crystal; space group; theory; density of states within about 0.2 eV of the Fermi level [states/eV per atom]
AgO2F; C222_1, No. 20; SCAN+rVV10; 0.136